First-principles data

1. BaAg2GeSeS3 (space group Cm): SevenNet-l3i5 (machine-learned potential) (remark: doubtful: the cell and its end members may not have kept one structure) energy relative to the composition-weighted average of BaAg2GeS4 and BaAg2GeSe4 in their I-42m forms 4.651 meV/atom